First-principles data

MoRh2Al5 (Cm) was studied in DFT-HSE06, where its calculated band gap equals 0.00 eV. Within DFT-HSE06, MgScNO (Pbcm, No. 57) (at 1.5 GPa) is found to have a volume of 12.2 Å³ per atom. Within DFT-HSE06, WMo (Fd-3m, No. 227) is found to have a volume of 15.6 Å³ per atom. chalcopyrite CuGaS2 (I-42d) (-2.4% biaxial strain in the (110) plane) was studied in B1WC, where its calculated band gap equals 2.15 eV. Experiment gives unstrained CuGaS2 (chalcopyrite, I-42d) a band gap of 2.38 eV (298 K).